Crystal, Symmetry, System, Method, Remark, E_vac − E_VBM [eV]
Lu2O3 (lutetium sesquioxide), "R-3c, No. 167", "(0001) face, 9.8 Å slab", HSE06, -, 4.33
(010) FrZnI3 surface, "Cmc2_1, No. 36", 14.7 Å slab, HSE06, -, 6.57
(001) K2NiCl4 surface, "I4/mmm, No. 139", 15.0 Å slab, r²SCAN+rVV10, -, 5.45
(010) MgCdHg3Te5 surface, "Imm2, No. 44", 9.2 Å slab, MS1, -, 5.19
ScCuOS, P4/nmm, "(100) surface, 14.4 Å film", HSE06, "doubtful: the cells may differ in a second way, such as a distortion that only some of them made, so their differences needn't come from the stated change", 4.69
(110) Ca2Hf3O8 surface, "C2/m, No. 12", 16.4 Å slab, LDA, -, 6.28
Cs3Rb2I5, -, "(100) film, about 8 Å thick ({211} on the underlying cubic axes), with Na for the outermost Cs", HSE06, -, 6.47
FeF2 (iron difluoride), "C2/m, No. 12", "(110) face, 9.2 Å slab", PBEsol, not the ground state, 4.50
Sr2Zn2GeSn, P-6m2, "(11-20) surface, 4.5 Å film", PBEsol, -, 3.17
WSSe, "Pm, No. 6", "atomically thin sheet, 1 layer thick", rVV10, -, 5.48
CaCuSb, P63/mmc, "(11-20) surface, 6.6 Å film", HSE06, doubtful: this k-mesh is coarse for a metal, 4.53
(11-20) MgCuP surface, "P6_3mc, No. 186", 5.9 Å slab, r²SCAN+rVV10, "doubtful: the cells may differ in a second way, such as a distortion that only some of them made, so their differences needn't come from the stated change", 4.83
(100) RbAuS2 surface, "Cmcm, No. 63", 8.5 Å slab, r2SCAN, -, 4.44
SbS2, C2/m, "sheet, 2 layers", rVV10, doubtful, 5.32
NaSnF2Br, P21/m, "(010) surface, 4.0 Å film", r2SCAN, -, 6.39
(010) Mo2N3 surface, "Cm, No. 8", 8.5 Å slab, HISS, -, 4.64